[r2SCAN meta-GGA] SrCu2GeSb2 (P-3m1): lattice constant a = 4.525 Å, c-axis lattice parameter = 7.680 Å, D_calc = 6.474 g/cc, average distance from each atom to its closest neighbor = 2.819 Å, minimum first-shell distance around Sr = 3.341 Å, maximum first-shell bond length around strontium = 3.840 Å
[HSE06 hybrid DFT] LiCd2GaS4 (I-4), +3% biaxial strain in the (001) plane: lattice constant a = 5.813 Å, c-axis lattice parameter = 10.90 Å, D_calc = 3.874 g/cc, average distance from each atom to its closest neighbor = 2.386 Å, minimum first-shell distance around S = 2.302 Å, maximum first-shell bond length around sulfur = 2.590 Å
[r2SCAN meta-GGA] PbMgS2 (R-3m), under 1.5 GPa pressure: lattice constant a = 3.890 Å, c-axis lattice parameter = 19.71 Å, D_calc = 5.702 g/cc, average distance from each atom to its closest neighbor = 2.715 Å, mean distance d_avg of the 6 nearest atoms from the Mg site = 2.640 Å
[r2SCAN meta-GGA] VNbCN (C2/m), under 9 GPa pressure: lattice constant a = 10.06 Å, lattice parameter b = 3.021 Å, c-axis lattice parameter = 5.233 Å, D_calc = 7.206 g/cc, average distance from each atom to its closest neighbor = 2.057 Å, minimum first-shell distance around Nb = 2.086 Å
[r2SCAN meta-GGA] Ta2RuC (P63/mmc), under 15 GPa pressure: lattice constant a = 3.005 Å, c-axis lattice parameter = 13.37 Å, D_calc = 15.09 g/cc, average distance from each atom to its closest neighbor = 2.287 Å, mean distance d_avg of the 12 nearest atoms from the Ru site = 2.856 Å
[DFT (PBEsol)] Mg3MnO4 (Pmmm), -1.6% equibiaxial strain in (010): lattice constant a = 2.952 Å, lattice parameter b = 4.314 Å, c-axis lattice parameter = 5.955 Å, D_calc = 4.201 g/cc, average distance from each atom to its closest neighbor = 2.082 Å, minimum first-shell distance around Mn = 2.146 Å
[r2SCAN meta-GGA] Sc4Ni6SnGe3 (Pm), at 4.5 GPa: lattice constant a = 7.234 Å, lattice parameter b = 4.148 Å, c-axis lattice parameter = 7.311 Å, D_calc = 6.971 g/cc, average distance from each atom to its closest neighbor = 2.511 Å, minimum first-shell distance around Sc = 2.447 Å
[r²SCAN+D3(BJ)] Hf3Se4Te2 (C2/m): lattice constant a = 14.70 Å, lattice parameter b = 3.823 Å, c-axis lattice parameter = 9.140 Å, D_calc = 7.480 g/cc, average distance from each atom to its closest neighbor = 2.708 Å, β (conventional cell) = 106.9 degrees
[r2SCAN meta-GGA] CdHgOTe (P-4), -0.75% biaxial strain in the (001) plane: lattice constant a = 5.798 Å, c-axis lattice parameter = 11.66 Å, D_calc = 7.735 g/cc, average distance from each atom to its closest neighbor = 2.391 Å, minimum first-shell distance around Cd = 2.203 Å, maximum first-shell bond length around cadmium = 2.228 Å
[r²SCAN+rVV10] Sn2ZnO3 (P21/m): lattice constant a = 6.023 Å, lattice parameter b = 3.967 Å, c-axis lattice parameter = 8.716 Å, D_calc = 5.627 g/cc, average distance from each atom to its closest neighbor = 2.086 Å, β (conventional cell) = 96.16 degrees
[r2SCAN meta-GGA] Sc4FeAl3 (P4/mmm), +1.6% biaxial strain in the (001) plane: lattice constant a = 3.290 Å, c-axis lattice parameter = 13.59 Å, D_calc = 3.576 g/cc, average distance from each atom to its closest neighbor = 2.858 Å, minimum first-shell distance around Al = 2.915 Å, maximum first-shell bond length around aluminum = 3.589 Å
[r2SCAN meta-GGA] ZrNbV2Ge2 (P4mm): lattice constant a = 3.648 Å, c-axis lattice parameter = 7.235 Å, D_calc = 7.436 g/cc, average distance from each atom to its closest neighbor = 2.620 Å